Calculated properties

PBEsol + Boltzmann transport with a constant mean free path gives EuGe2-type barium silicide (geometry optimized at the r²SCAN level) (remark: the same calculation in r2SCAN missed its lab check) an effective carrier density derived from the magnitude of the averaged Hall coefficient at 295 K of 31.9 ×10²² cm⁻³ and a ratio of Hall mobility to mean free path (in nm) at 295 K of 0.0807 cm²/Vs.
r²SCAN + Boltzmann transport with a constant mean free path gives Lu2Ni12As7 (P-6, hexagonal) (geometry optimized at the r²SCAN level) (remark: this method missed its lab check; so anisotropic that a polycrystal's value can lie far from the mean) an effective carrier density derived from the magnitude of the averaged Hall coefficient at 295 K of 0.709 ×10²² cm⁻³ and a ratio of Hall mobility to mean free path (in nm) at 295 K of 3.23 cm²/Vs.
r²SCAN + Boltzmann transport with a constant mean free path predicts that LaRh2Si2 (I4/mmm, tetragonal) (geometry optimized at the r²SCAN level) (remark: this method missed its lab check; the bands' parts of the mean Hall coefficient nearly cancel, so unequal scattering could change even its sign) has an effective carrier density derived from the magnitude of the averaged Hall coefficient at 295 K of 12.3 ×10²² cm⁻³ and a ratio of Hall mobility to mean free path (in nm) at 295 K of 0.323 cm²/Vs.
LAK + Boltzmann transport with a constant mean free path gives ZrIn2 (I41/amd, tetragonal) (geometry optimized at the r²SCAN level) (remark: the same calculation in r2SCAN missed its lab check) an effective carrier density derived from the magnitude of the averaged Hall coefficient at 295 K of 1.65 ×10²² cm⁻³ and a ratio of Hall mobility to mean free path (in nm) at 295 K of 1.50 cm²/Vs.